Calculated properties

[LDA] B5AlN4P2 (R3, no. 146), ε_biax = +1% in the (0001) plane, all other strains zero: mean electron effective mass = 0.80 m_e
[non-SCC DFTB+LJ (tight binding)] C9H5N (P-1), at 3 GPa (remark: doubtful): mean electron effective mass = 8.28 m_e
[GGA-PBEsol] high-pressure clinoenstatite (MgSiO3) (C2/c): mean electron effective mass = 0.41 m_e
[revTPSS] PbHgSe2 (P3m1): mean electron effective mass = 0.14 m_e
[HSE06+D3(BJ)] HfNAt (Pmmn, no. 59): mean electron effective mass = 0.39 m_e
[GLLB-SC] CdSiN2 (I-42d, no. 122): mean electron effective mass = 0.32 m_e
[mBEEF] C2N2O6S2 (C2/c), at 6 GPa: mean electron effective mass = 2.91 m_e
[r²SCAN] AuLaSeSO8 (P3m1, no. 156): mean electron effective mass = 0.61 m_e
[GGA-PBEsol] FrK2NbO4 (I-42m): mean electron effective mass = 0.51 m_e
[LDA] trirutile WNbLiO6 (remark: doubtful): mean electron effective mass = 0.83 m_e
[r2SCAN+D4] C5H10CdN4O4S2 (P212121, no. 19), at 2 GPa: mean electron effective mass = 3.11 m_e
[AK13] B-Ta2O5 (C2/c, no. 15) (remark: doubtful): mean electron effective mass = 1.53 m_e